Calculated properties

[harmonic transition-state theory on rev-vdW-DF2] splitting of chemisorbed SiF2N(CH3)2 into adsorbed SiFN(CH3)2 and a fluorine adatom on Si-terminated MoSi2(112) with the tetragonal structure (remark: this method missed its lab check on barriers; the surface itself rearranges): log10 of the backward rate constant in s⁻¹ (300 °C, per site at unit coverages) = 8.5
[HSE06 ΔSCF on r2SCAN+rVV10 geometries] α-cristobalite SiO2(101) with 4.9 single silanols per nm², C atom (in C6H16MoN3; bonded to N and 3 C) of the adsorbed product of the step O-Mo(NtBu)2(NMe2)* → O-Mo(NtBu)(NMe2)(NH)* + Me2C=CH2 (earlier: Mo(NtBu)2(NMe2)2 binds at O-H and loses NMe2 as HNMe2), coverage 0.61 per nm² (remark: its lab check passed, but had no case like this; the product may have lower forms): core-level C 1s binding energy (from the vacuum level of the adsorbate-free surface, calibrated to one measured line) = 291.73 eV